Computed values

| Crystal | Symmetry | System | Theory | Thermopower at 300 K for a doping level of 1e+18 cm⁻³ [uV/K] | Thermopower at 300 K for a doping level of 1e+19 cm⁻³ [uV/K] | Thermopower at 300 K for a doping level of 1e+20 cm⁻³ [uV/K] | Thermopower at 300 K for a doping level of 1e+21 cm⁻³ [uV/K] |
|---|---|---|---|---|---|---|---|
| ordered Hf$_{0.5}$Ti$_{0.5}$O$_{2}$ | I4$_{1}$md | mobile electrons | HSE06 with spin–orbit coupling | -764 | -566 | -369 | -184 |
| YI$_{3}$ | R-3 | mobile electrons | r2SCAN with spin–orbit coupling | -706 | -508 | -310 | -118 |
| Bi$_{3}$In$_{5}$S$_{12}$ | C2/m | hole carriers | r2SCAN with spin–orbit coupling | 613 | 416 | 224 | 54 |
| Cu$_{2}$O | Fd-3m | hole carriers | HSE06 with spin–orbit coupling | 537 | 340 | 162 | 78 |